* ordered Ba0.5Ca0.5F2 (Cmc21, orthorhombic): DFT-PBEsol energy of formation -3.86 eV/atom
* Sn2PbO6 (Cm, monoclinic): DFT-HSE06 energy of formation -1.31 eV/atom
* Hf5TiS6 (P-62m, hexagonal): PET-OMAD-S (machine-learned potential) energy of formation -1.66 eV/atom
* Ca2NiCu (Amm2, orthorhombic): MACE-MPA-0 (machine-learned potential) energy of formation -0.14 eV/atom